formula; space group; case; method; result
Mg₅Ga₂ (pentamagnesium digallide); C2/c; (001) surface plane, d_slab = 4.5 Å; PBEsol; surface energy 0.78 J/m2
ullmannite-type IrBiSe; -; -; HSE06; formation energy -0.41 eV/atom